{"formula": "FePt2Hg", "sg": "P4/mmm", "case": "on the lattice of FePt2Zn", "xc": "r²SCAN", "lowest ω_opt(Γ) (< 0 if imaginary) [1/cm]": 96.46}
{"formula": "wurtzite-derived Mg2SbN3", "sg": "Cmc21", "case": "-2.4% uniaxial strain along [001]", "xc": "r²SCAN", "lowest ω_opt(Γ) (< 0 if imaginary) [1/cm]": 143.9, "lattice thermal conductivity at 300 K, averaged over x, y and z [W m⁻¹ K⁻¹]": 40.17, "Tr(κL)/3 at 300 K with zero isotopic mass variance [W m⁻¹ K⁻¹]": 41.65}
{"formula": "GaAlN2", "sg": "P4/nmm", "case": "at 2 GPa", "xc": "PBEsol", "lowest ω_opt(Γ) (< 0 if imaginary) [1/cm]": 158.8, "lattice thermal conductivity at 300 K, averaged over x, y and z [W m⁻¹ K⁻¹]": 20.03, "phonon thermal conductivity perpendicular to the c-axis at 300 K [W m⁻¹ K⁻¹]": 22.32, "lattice thermal conductivity κL along c at 300 K [W m⁻¹ K⁻¹]": 15.45, "Tr(κL)/3 at 300 K with zero isotopic mass variance [W m⁻¹ K⁻¹]": 20.14}
{"formula": "In3Bi2", "sg": "P-3m1", "xc": "PBEsol", "lowest ω_opt(Γ) (< 0 if imaginary) [1/cm]": 41.97}
{"formula": "SnGeSeTe", "sg": "R3m", "case": "at 0.5 GPa", "xc": "PBEsol", "lowest ω_opt(Γ) (< 0 if imaginary) [1/cm]": 67.91, "lattice thermal conductivity at 300 K, averaged over x, y and z [W m⁻¹ K⁻¹]": 2.224, "phonon thermal conductivity perpendicular to the c-axis at 300 K [W m⁻¹ K⁻¹]": 2.329, "lattice thermal conductivity κL along c at 300 K [W m⁻¹ K⁻¹]": 2.013, "Tr(κL)/3 at 300 K with zero isotopic mass variance [W m⁻¹ K⁻¹]": 2.254}
{"formula": "aluminum monoxycarbide (Al2CO)", "sg": "P-4m2", "xc": "PBEsol", "lowest ω_opt(Γ) (< 0 if imaginary) [1/cm]": 299.6}
{"formula": "CaYS2", "sg": "R-3m", "xc": "PBEsol", "lowest ω_opt(Γ) (< 0 if imaginary) [1/cm]": 165.9, "300 K lattice-scattering resistivity in the basal plane [micro-ohm cm]": 17.86, "phonon-limited resistivity along the c axis at 300 K [micro-ohm cm]": 24.40, "electron-phonon coupling constant λ": 0.318, "electronic mean free path at T = 300 K [nm]": 8.591}
{"formula": "HfZrO4", "sg": "Cmmm", "xc": "PBEsol", "lowest ω_opt(Γ) (< 0 if imaginary) [1/cm]": 109.9, "lattice thermal conductivity at 300 K, averaged over x, y and z [W m⁻¹ K⁻¹]": 18.86, "Tr(κL)/3 at 300 K with zero isotopic mass variance [W m⁻¹ K⁻¹]": 19.03}
{"formula": "rock-salt CaO", "sg": "Fm-3m", "case": "-1.6% biaxial strain in the (111) plane", "xc": "r²SCAN", "lowest ω_opt(Γ) (< 0 if imaginary) [1/cm]": 298.9, "average electronic part of the relative permittivity": 3.536, "orientationally averaged refractive index in the long-wavelength limit": 1.880, "Δn (ne − no)": 0.012, "measured": "unstrained CaO (Fm-3m): electronic permittivity = 3.27, refractive index = 1.804 (extrapolated to infinite wavelength)"}
{"formula": "Zr5TiSn2", "sg": "I4/mmm", "xc": "PBEsol", "lowest ω_opt(Γ) (< 0 if imaginary) [1/cm]": 32.88}
{"formula": "In4BAs2PSb2", "sg": "Cm", "xc": "r²SCAN", "lowest ω_opt(Γ) (< 0 if imaginary) [1/cm]": 38.62}
{"formula": "CoAu2CuSn2", "sg": "Immm", "case": "+0.75% uniaxial strain along [100]", "xc": "PET-OMat-S (machine-learned potential)", "remark": "not the ground state", "lowest ω_opt(Γ) (< 0 if imaginary) [1/cm]": 53.78}
{"formula": "BeZn4S5", "sg": "I-4m2", "case": "+2.4% biaxial strain in the (001) plane", "xc": "PBEsol", "lowest ω_opt(Γ) (< 0 if imaginary) [1/cm]": 72.69, "average electronic part of the relative permittivity": 5.959, "orientationally averaged refractive index in the long-wavelength limit": 2.441, "Δn (ne − no)": -0.031}
{"formula": "Cs2BaCl4", "sg": "I4/mmm", "xc": "PBEsol", "lowest ω_opt(Γ) (< 0 if imaginary) [1/cm]": -42.53, "average electronic part of the relative permittivity": 2.460, "orientationally averaged refractive index in the long-wavelength limit": 1.568, "Δn (ne − no)": 0.030}
{"formula": "Cr3Si", "sg": "Pm-3n", "xc": "SOGGA", "lowest ω_opt(Γ) (< 0 if imaginary) [1/cm]": 223.2}
{"formula": "SrSc2S4", "sg": "I422", "case": "on the lattice of SrAl2S4", "xc": "r²SCAN+D3(BJ)-ATM", "lowest ω_opt(Γ) (< 0 if imaginary) [1/cm]": 51.09, "average electronic part of the relative permittivity": 5.495, "orientationally averaged refractive index in the long-wavelength limit": 2.344}